{"formula": "OH-terminated amorphous SiO2 (4.1 OH nm⁻²)", "case": "C atom (in C2H6NSi; bonded to 3 H and N) of the adsorbed product of the step O-SiH(NMe2)2* → O-SiH(NMeCH2)* + HNMe2 (earlier: SiH(NMe2)3 binds at O-H and loses NMe2 as HNMe2), adsorbed at a surface density of 0.69 × 10¹⁴ per cm²", "xc": "HSE06 ΔSCF on r2SCAN+rVV10 geometries", "remark": "not checked against measurements; one small patch, and a learned potential made the glass; the surface is metastable, as it has a lower form; the product may have lower forms", "core-level C 1s binding-energy shift (relative to C bonded to 3 H and N in gaseous SiH(NMe2)3) [eV]": 0.29}
{"formula": "clean monoclinic HfO2(-111) slab", "case": "C atom (bonded to 3 H and C; 2.3 Å above the adsorbate-free surface's top heavy atom) of intact adsorbed AlEt3, adsorbed at a surface density of 0.76 × 10¹⁴ per cm²", "xc": "HSE06 ΔSCF on r2SCAN+rVV10 geometries", "remark": "not checked against measurements", "core-level C 1s binding-energy shift (relative to C bonded to 3 H and C in gaseous AlEt3) [eV]": -1.03}
{"formula": "uncovered (0001) face of ruthenium", "case": "C atom (in C9H10O3Ru; bonded to O, and to 3 Ru of the surface) of reacted tricarbonyl(2,3-dimethylbutadiene)ruthenium (split into C8H10O2Ru (on Ru) and CO (on Ru)), adsorbed at a surface density of 0.99 × 10¹⁴ per cm²", "xc": "RPBE ΔSCF on r2SCAN+rVV10 geometries", "remark": "not checked against measurements; other products may be lower", "core-level C 1s binding-energy shift (relative to C bonded to O and Ru in gaseous Ru(dmbd)(CO)3, after adding the adsorbate-free surface's work function) [eV]": -3.03}
{"formula": "Mo(110), with half a layer of O in threefold hollows (2×1)", "case": "C atom (in CO; bonded to O, and to 3 Mo of the surface) of reacted tricarbonyl(2,3-dimethylbutadiene)ruthenium (split into C8H10O2Ru (on Mo and O) and CO (on Mo)), coverage 0.89 per nm²", "xc": "PBEsol ΔSCF on r2SCAN+rVV10 geometries", "remark": "not checked against measurements; other products may be lower", "core-level C 1s binding-energy shift (relative to C bonded to O and Ru in gaseous Ru(dmbd)(CO)3, after adding the adsorbate-free surface's work function) [eV]": -2.41}